Simulation summary

Within rev-vdW-DF2, Al(NMe2)3 adsorbed on bare RuAl(110) (adsorbed without dissociation, 1.00/nm²) is found to have a d_min(Al_ads-Ru_surf) of 2.66 angstrom.
adsorbed Al atom on Ru(10-15) was studied in rev-vdW-DF2, where its d_min(Al–Ru), adsorbate Al to surface Ru equals 2.54 angstrom.